| compound | system | theory | remark | result |
|---|---|---|---|---|
| dehydrated amorphous SiO2 surface exposing strained silicon atoms and bearing 1.4 free OH groups per square nanometer | Cl atom (bonded to Ta; one of 5 alike) of intact adsorbed TaCl5, coverage 0.69 per nm² | PBEsol ΔSCF on r2SCAN+rVV10 geometries | its lab check passed, but had no case like this; one small patch, and a learned potential made the glass; the surface is metastable, as it has a lower form; at best metastable, as a reacted form is lower; a bond of the surface opens | Cl 2p3/2 binding energy (referenced to the vacuum level of the adsorbate-free surface, calibrated to one measured line) 203.18 eV |
| bare Ru(0001) | Cl atom (bonded to Ta) of intact adsorbed TaCl5, coverage 0.99 per nm² | RPBE ΔSCF on r2SCAN+rVV10 geometries | its lab check passed, but had no case like this; a charge-transfer final state, so the main line may lie higher | binding energy E_b of the chlorine 2p3/2 level with respect to the Fermi energy after calibration to one experimental line 197.82 eV |
| Al2O3 (amorphous, 7.2 surface F per nm²) | Cl atom (bonded to Ti; Cl-Ti 2.17 Å) of intact adsorbed TiCl4, coverage 0.90 per nm² | r2SCAN ΔSCF on r2SCAN+rVV10 geometries | its lab check passed, but had no case like this; one small patch, and a learned potential made the glass; the surface is metastable, as it has a lower form; partly dissociated, with a bond stretched by over 18%; a bond of the surface opens | Cl 2p3/2 binding energy (referenced to the vacuum level of the adsorbate-free surface, calibrated to one measured line) 205.19 eV |
| clean (100) surface of silicon with p(2×2) ordering of buckled dimers | Cl atom (bonded to Si of the surface) of reacted TaCl5 (split into Cl4Ta (on Si) and Cl (on Si)), coverage 0.85 per nm² | PBEsol ΔSCF on r2SCAN+rVV10 geometries | its lab check passed, but had no case like this; other products may be lower | Cl 2p3/2 binding energy (referenced to the vacuum level of the adsorbate-free surface, calibrated to one measured line) 203.91 eV |
| hydroxylated monoclinic HfO2(-111), with 2.3 terminal OH and 2.3 bridging OH per nm² | Cl atom (in Cl5Si2; bonded to Si, and to Hf of the surface; one of 2 alike) of the adsorbed product of the step O-H* + Si2Cl6 → O-Si(SiCl3)Cl2* + HCl (SiCl3 = trichlorosilyl), coverage 0.76 per nm² | HSE06 ΔSCF on r2SCAN+rVV10 geometries | its lab check passed, but had no case like this; the product may have lower forms | Cl 2p3/2 binding energy (referenced to the vacuum level of the adsorbate-free surface, calibrated to one measured line) 204.05 eV |